Computed values

## w-BN in P63mc
LDA results
E_f: -1.62 eV/atom
lab value: formation enthalpy -262 kJ/mol (w-BN (wurtzitic), 298 K, derived from measured w-BN to h-BN transformation enthalpy, differential scanning calorimetry)

## Pt3ReSSe7 in P3m1
rev-vdW-DF2 results
E_f: -0.28 eV/atom

## Ni5Pt2Fe3 in C2/m
PBE results
E_f: -0.07 eV/atom

## SiGe2N4 in P21/m
WC results
remark: doubtful: it includes the strain energy of another functional's geometry
E_f: -0.50 eV/atom

## NbMoN2 in I41/amd
LDA results
remark: doubtful: it includes the strain energy of another functional's geometry
E_f: -0.95 eV/atom

## NbP in F-43m
PBEsol results
E_f: -0.02 eV/atom

## SnGe2Si3N8 in Pm
PET-MAD-S 1.6 (machine-learned potential) results
E_f: -0.59 eV/atom

## ordered Ge0.75Si0.25 in P3m1
PBEsol results
E_f: 0.02 eV/atom

## InGe2SbSe5 in P3m1
LDA results
remark: doubtful: it includes the strain energy of another functional's geometry
E_f: -0.30 eV/atom

## Ag2TeO3 in Pma2
PBE+D4 results
remark: doubtful: it includes the strain energy of another functional's geometry
E_f: -0.44 eV/atom

## YAg2Te2F in Cmmm
PBE results
remark: doubtful: it includes the strain energy of another functional's geometry
E_f: -1.15 eV/atom

## IrCu2Al3 in Fmm2
PBEsol results
E_f: -0.27 eV/atom

## ordered CdSe0.5Te0.5 in P-4m2
PBE results
E_f: -0.53 eV/atom

## PdCoSi4 in R-3m
SCAN results
remark: doubtful: it includes the strain energy of another functional's geometry
E_f: -0.33 eV/atom

## Si3CO8 in C2
LDA results
remark: doubtful: it includes the strain energy of another functional's geometry
E_f: -2.62 eV/atom

## Hf2ZrNbS8 in P-4m2
r2SCAN results
remark: doubtful: it includes the strain energy of another functional's geometry
E_f: -1.31 eV/atom

## PtZrS2Se2 in P-3m1
LDA results
remark: doubtful: it includes the strain energy of another functional's geometry
E_f: -1.03 eV/atom

## Ag3Cu3Sn2 in Pmm2
PBE results
remark: doubtful: it includes the strain energy of another functional's geometry
E_f: 0.10 eV/atom

## Ti2CS2 in I4/mmm
LDA results
E_f: -0.82 eV/atom

## WRb2Cl3I3 in R3m
PBE results
remark: doubtful: it includes the strain energy of another functional's geometry
E_f: -1.32 eV/atom

## PbGe2Se3 in Immm
MACE-MPA-0 (machine-learned potential) results
E_f: -0.30 eV/atom

## Sn2Ni3Ag3 in R3m
PW91 results
E_f: 0.20 eV/atom

## GaNiPtCu in F-43m
SevenNet-l3i5 (machine-learned potential) results
E_f: -0.37 eV/atom

## CdZn3O4 in P3m1
r2SCAN results
remark: doubtful: it includes the strain energy of another functional's geometry
E_f: -1.50 eV/atom